Calculated properties

According to r²SCAN, Sb-doped Ge (Fd-3m, 2.0×10²⁰ cm⁻³, 0.463 at.% substitutional Sb) (periodic dopants in the neutral charge state, undoped r2SCAN lattice vectors, spin-orbit effects omitted, bottom of the conduction band taken at L) (remark: not checked against measurements; the sampled k-points may miss some valleys) has a Fermi level above the conduction band edge (undoped host with as many electrons in jellium) of 0.211 eV.
According to TASK on r2SCAN geometries, InGaZnO4 (space group R3m) doped with 3.1×10²¹ cm⁻³ Nb on 25% of the In sites (crystal with Ga and Zn in separate layers, periodic array of neutral dopants, at the undoped r2SCAN lattice, site symmetry 3m, no spin-orbit coupling) (remark: not checked against measurements; another form is close in energy, and other methods may prefer it; dopant states pin the Fermi level, so the carrier count is an estimate) has a Fermi level above the conduction band edge of 0.912 eV.
According to LAK on r2SCAN geometries, GaN:O (P6_3mc, N_O = 9.2×10²⁰ cm⁻³, substitutional on 2.08% of the N sublattice) (periodically repeated neutral dopants, lattice constants fixed at the undoped r2SCAN values, no SOC) (remark: not checked against measurements) has a Fermi level above the conduction band edge of 1.095 eV.
According to TASK on r2SCAN geometries, heavily bismuth-doped Si3Ge (P-4m2) with 12.5% germanium-site substitution (1.5×10²¹ cm⁻³) (ordered alloy, neutral dopants in a periodic supercell, undoped r2SCAN lattice parameters, without SOC) (remark: not checked against measurements; the sampled k-points may miss some valleys) has a Fermi level above the conduction band edge (undoped host with as many electrons in jellium) of 0.622 eV.
At the TASK on r2SCAN geometries level, Sb-doped Si3Ge (P-4m2, 2.08% of Ge sites substituted, 2.5×10²⁰ cm⁻³) (ordered alloy, neutral dopants in a periodic supercell, undoped r2SCAN lattice parameters, without SOC) (remark: not checked against measurements) shows a Fermi level above the conduction band edge (undoped host with as many electrons in rigid bands) of 0.297 eV and a density of states at the Fermi level (undoped host with as many electrons in rigid bands) of 2.2e+21 per eV per cm³.
At the r²SCAN level, InP (F-43m) at a substitutional Te doping level of 6.1×10²⁰ cm⁻³ (P-site dopant fraction x = 3.12%) (periodic dopant array, charge state q = 0, cell fixed to the undoped r2SCAN+rVV10 lattice, no SOC) (remark: not checked against measurements; the sampled k-points may miss some valleys) shows a Fermi level above the conduction band edge (undoped host with as many electrons in jellium) of 0.919 eV.
According to LAK on r2SCAN geometries, SiGe (F-43m) with P on 1.56% of the Ge sites (3.7×10²⁰ cm⁻³) (ordered alloy, periodic array of neutral dopants, at the undoped r2SCAN lattice, no spin-orbit coupling) (remark: not checked against measurements) has a Fermi level above the conduction band edge of 0.135 eV.
According to HSE06 on r2SCAN geometries, crystalline germanium (Fd-3m) doped to 1.4×10²¹ cm⁻³ with substitutional phosphorus (3.12 atomic percent) (periodic dopants in the neutral charge state, undoped r2SCAN lattice vectors, spin-orbit effects omitted, bottom of the conduction band taken at L) (remark: not checked against measurements) has a Fermi level above the conduction band edge (undoped host with as many electrons in rigid bands) of 0.520 eV and a density of states at the Fermi level (undoped host with as many electrons in rigid bands) of 7.2e+21 per eV per cm³.
At the HSE06 on r2SCAN geometries level, SiGe (F-43m) at a substitutional Bi doping level of 8.7×10²⁰ cm⁻³ (Si-site dopant fraction x = 3.7%) (ordered alloy, neutral dopants in a periodic supercell, undoped r2SCAN lattice parameters, without SOC) (remark: not checked against measurements) shows a Fermi level above the conduction band edge (undoped host with as many electrons in jellium) of 0.269 eV.
At the TASK on r2SCAN geometries level, 3C-SiC (F-43m) with Bi on 3.7% of the C sites (1.8×10²¹ cm⁻³) (periodic array of neutral dopants, at the undoped r2SCAN lattice, no spin-orbit coupling) (remark: not checked against measurements) shows a Fermi level above the conduction band edge of 0.645 eV.
According to HSE06 on r2SCAN geometries, a 3C-SiC crystal (F-43m) with 1.5×10²¹ bismuth atoms per cubic centimeter incorporated on 3.12% of its silicon sites (periodically repeated neutral dopants, lattice constants fixed at the undoped r2SCAN values, no SOC) (remark: not checked against measurements) has a Fermi level above the conduction band edge of 0.644 eV.
According to LAK on r2SCAN geometries, As-doped Si (Fd-3m, 2.3×10²⁰ cm⁻³, 0.463 at.% substitutional As) (periodically repeated neutral dopants, lattice constants fixed at the undoped r2SCAN values, no SOC) (remark: not checked against measurements) has a Fermi level above the conduction band edge (undoped host with as many electrons in jellium) of 0.115 eV.